According to TPSS, PdPtNi6B4 [Amm2] has a mean density of states in a window of roughly ±0.4 eV centred on E_F of 0.600 states/eV per atom. At the hybrid DFT (HSE06) level, Ti3IrCo2 [P-3m1] shows a mean density of states in a window of roughly ±0.4 eV centred on E_F of 0.379 states/eV per atom, a spin polarization near E_F of 59.74 % and a largest on-site spin moment of 1.819 μB.